Formula; System; Method; Remark; ¹⁷O isotropic hyperfine coupling constant [MHz]; ¹⁷O HFC tensor principal value of least magnitude [MHz]; Intermediate-magnitude ¹⁷O A-tensor principal component [MHz]; Principal ¹⁷O hyperfine coupling constant of largest magnitude [MHz]
a-In-Zn-O (cation ratio In:Zn = 2:1); "O atom (neighbours In at 2.12 Å (which has 6 O), In at 2.14 Å (3 O), Zn at 2.15 Å (4 O), In at 2.20 Å (5 O); 2.47 Å from the defect) at an O vacancy with one H 3.6 Å away (charge 0; as H on metal; the missing O was bonded to 3 In; the metals nearest to the vacant site are In at 2.0 Å, In at 2.0 Å, In at 2.7 Å, In at 3.4 Å and In at 3.5 Å)"; r2SCAN; "not checked against measurements; a learned potential made the glass; it may ionize in a larger cell; this form is never the stable one in HSE06"; -27.4; -20.2; -20.3; -41.5